Q: What does MACE-MPA-0 (machine-learned potential) give for hexagonal ZnBaGe in P63/mmc, #194 (+0.8% biaxial strain in the (0001) plane)?
A: The minimum optical phonon frequency ω_min at the Γ point (imaginary modes negative) is 60.06 1/cm.

Task: estimate the DFT (r2SCAN) result for trigonal ScAcSeO6 in P312, #149 (on the lattice of AcScTeO6).
Answer: minimum optical phonon frequency ω_min at the Γ point (imaginary modes negative) 95.22 1/cm, one-third of the trace of the high-frequency dielectric tensor 3.807, long-wavelength index of refraction (isotropic average) 1.951 and optical anisotropy Δn (ne − no) -0.127

Q: What does SevenNet-l3i5 (machine-learned potential) give for Ta3Nb2Ag in P4/mmm (remark: doubtful: it relaxed to a cell whose proportions differ from the given one's by over 8%)?
A: The minimum optical phonon frequency ω_min at the Γ point (imaginary modes negative) is 66.07 1/cm.

Q: What does DFT (r2SCAN) give for LaYO3 in R-3?
A: The minimum optical phonon frequency ω_min at the Γ point (imaginary modes negative) is 122.6 1/cm.

Task: estimate the DFT-PBEsol result for rhombohedral MoNa3O3F3 in R3, #146 (-4.5% biaxial strain in the (0001) plane, other dimensions held).
Answer: minimum optical phonon frequency ω_min at the Γ point (imaginary modes negative) 136.9 1/cm, one-third of the trace of the high-frequency dielectric tensor 2.647, long-wavelength index of refraction (isotropic average) 1.627 and optical anisotropy Δn (ne − no) -0.099

Q: What does DFT-PBEsol give for trigonal Mg5SrAs4 in P-3m1, #164?
A: The minimum optical phonon frequency ω_min at the Γ point (imaginary modes negative) is 63.36 1/cm.

Task: estimate the r2SCAN+D3(BJ) result for orthorhombic BaIBr in Pnma, #62.
Answer: minimum optical phonon frequency ω_min at the Γ point (imaginary modes negative) 47.47 1/cm, one-third of the trace of the high-frequency dielectric tensor 3.842 and long-wavelength index of refraction (isotropic average) 1.960

Task: estimate the hybrid DFT (HSE06) result for tetragonal Al2ZnSiN4 in I-42m, #121.
Answer: minimum optical phonon frequency ω_min at the Γ point (imaginary modes negative) 222.1 1/cm

Task: estimate the DFT (r2SCAN) result for IrPtNiSi3 in R3m.
Answer: minimum optical phonon frequency ω_min at the Γ point (imaginary modes negative) 72.24 1/cm

Q: What does SevenNet-0 (machine-learned potential) give for tetragonal Zn2Cu4Y in I4/mmm, #139 (+2.25% biaxial strain in the (001) plane, other dimensions held)?
A: The minimum optical phonon frequency ω_min at the Γ point (imaginary modes negative) is 83.78 1/cm.

Task: estimate the PET-OMAD-S+D3(BJ) (machine-learned potential) result for trigonal Zr3SSe5 in P3m1, #156 (at 4 GPa).
Answer: minimum optical phonon frequency ω_min at the Γ point (imaginary modes negative) 42.35 1/cm

Q: What does DFT (r2SCAN) give for orthorhombic NH4At in Imm2, #44 (-2% biaxial strain in the (001) plane) (remark: doubtful: two programs disagree under PBEsol)?
A: The minimum optical phonon frequency ω_min at the Γ point (imaginary modes negative) is -117.6 1/cm.

Q: What does DFT-PBEsol give for trigonal PbNa2S2 in P-3m1, #164?
A: The minimum optical phonon frequency ω_min at the Γ point (imaginary modes negative) is 53.81 1/cm, the one-third of the trace of the high-frequency dielectric tensor is 6.557 and the long-wavelength index of refraction (isotropic average) is 2.561.

Q: What does DFT (r2SCAN) give for monoclinic Fe2Y2CSi2 in C2/m, #12 (at 1.5 GPa)?
A: The minimum optical phonon frequency ω_min at the Γ point (imaginary modes negative) is 150.6 1/cm.

Q: What does DFT-PBEsol give for hexagonal Al3CoRu2Ti3 in P-62m, #189?
A: The minimum optical phonon frequency ω_min at the Γ point (imaginary modes negative) is 121.1 1/cm.

Q: What does DFT-PBEsol give for triclinic AuCaF5 in P-1, #2?
A: The minimum optical phonon frequency ω_min at the Γ point (imaginary modes negative) is 65.98 1/cm, the one-third of the trace of the high-frequency dielectric tensor is 2.320 and the long-wavelength index of refraction (isotropic average) is 1.523.